{"compound": "bare a-Al2O3 surface", "system": "surface Al atom (bonded to 4 O; 2.4 Å below the adsorbate-free surface's top heavy atom) beside intact adsorbed AlCl3, adsorption density 0.90 nm⁻²", "method": "r2SCAN+rVV10", "remark": "one small patch, and a learned potential made the glass; partly dissociated, with a bond stretched by over 18%; a bond of the surface opens", "smallest bonded Al–O distance [angstrom]": 1.76, "longest Al-O bond distance [angstrom]": 1.79}